Computed values

r2SCAN on r2SCAN+rVV10 geometries gives a surface Hf atom (bonded to 5 O, and to N of the adsorbate; 0.9 Å below the adsorbate-free surface's top heavy atom) beside intact adsorbed N2O on bare monoclinic-phase HfO$_2$ (001) substrate (areal coverage of 0.95 per square nanometer) (remark: the surface is metastable, as it has a lower form) a ground-state q$_{Bader}$(Hf) of 2.56 e and a q$_{Bader}$(Hf) with the core hole (hole charge included) of 2.70 e.